Pd2Pt3 (#166) by SCAN (remark: doubtful: it includes the strain energy of another functional's geometry) => formation enthalpy 0.0 eV per atom
SnGeSb2Te5 (Cm) by LAK (remark: doubtful: it includes the strain energy of another functional's geometry) => formation enthalpy 0.0 eV per atom
ZrPtS4 (P-1) by DFT-LDA (remark: doubtful: it includes the strain energy of another functional's geometry) => formation enthalpy -1.1 eV per atom
RbAu4In6 (#187) by r2SCAN meta-GGA => formation enthalpy -0.3 eV per atom
CaPbSn2O6 (#123) by DFT (PBE) (remark: doubtful: it includes the strain energy of another functional's geometry) => formation enthalpy -1.7 eV per atom
Pt3Au (#221) by DFT (PBEsol) (remark: doubtful: it includes the strain energy of another functional's geometry) => formation enthalpy 0.1 eV per atom
In3GaN4 (#8) by DFT-LDA (remark: doubtful: it includes the strain energy of another functional's geometry) => formation enthalpy -0.5 eV per atom
tetragonal BiOI (P4/nmm) by DFT (PBE) (remark: doubtful: it includes the strain energy of another functional's geometry) => formation enthalpy -1.0 eV per atom
TiSnS2Se2 (#6) by DFT-LDA (remark: doubtful: it includes the strain energy of another functional's geometry) => formation enthalpy -0.9 eV per atom
TiTaSiGe (#25) by PET-OMAD-S (machine-learned potential) => formation enthalpy -0.4 eV per atom
CaZrCd4Sb4 (#10) by DFT (PBEsol) => formation enthalpy -0.2 eV per atom
HfZr3Se8 (#25) by DFT (PBE) (remark: doubtful: it includes the strain energy of another functional's geometry) => formation enthalpy -1.1 eV per atom
cubic Fe3O4 by RPBE (remark: doubtful: it includes the strain energy of another functional's geometry) => formation enthalpy -1.1 eV per atom; vs experiment: formation enthalpy -1118.4 kJ/mol (magnetite, α, 298 K)
TaNbN2 (P3m1) by r2SCAN meta-GGA => formation enthalpy -0.9 eV per atom
NbVSe4 (#187) by TPSS (remark: doubtful: it includes the strain energy of another functional's geometry) => formation enthalpy -0.8 eV per atom
Pb4SSe3 (#187) by r2SCAN meta-GGA => formation enthalpy -0.6 eV per atom
VNbO4 (#119) by SCAN (remark: doubtful: it includes the strain energy of another functional's geometry) => formation enthalpy -2.8 eV per atom
Pb2SnSe3 (#63) by DFT (PBEsol) => formation enthalpy -0.5 eV per atom
Sr2HfPbO6 (#87) by AM05 => formation enthalpy -2.6 eV per atom
PtCu6 (R-3m) by r2SCAN meta-GGA => formation enthalpy 0.0 eV per atom
LuGa2AlSe6 (R3) by DFT (PBEsol) => formation enthalpy -0.8 eV per atom
PbTiN2 (#187) by r2SCAN meta-GGA => formation enthalpy 0.1 eV per atom
K4SnS4 (P-43m) by PW91 => formation enthalpy -1.0 eV per atom
PbGeSi6 (#156) by PET-MAD-S 1.6 (machine-learned potential) => formation enthalpy 0.2 eV per atom
ZrRuN (#31) by MACE-MPA-0 (machine-learned potential) => formation enthalpy -0.6 eV per atom
Pd4GeSi3 (#146) by DFT (PBE) (remark: doubtful: it includes the strain energy of another functional's geometry) => formation enthalpy -0.3 eV per atom
Sr3BaHF7 (#38) by SevenNet-0 (machine-learned potential) => formation enthalpy -3.5 eV per atom
Cd6S3Te2Se (#157) by DFT (PBE) => formation enthalpy -0.6 eV per atom
Co2NiCu (#160) by DFT (PBEsol) => formation enthalpy 0.0 eV per atom
Te3MoO12 (#123) by TPSS (remark: doubtful: it includes the strain energy of another functional's geometry) => formation enthalpy -1.0 eV per atom
Ge3Hf3N8 (#166) by DFT (PBE) (remark: doubtful: it includes the strain energy of another functional's geometry) => formation enthalpy -0.6 eV per atom
TaMnNiAl (F-43m) by DFT (PBE) => formation enthalpy -0.3 eV per atom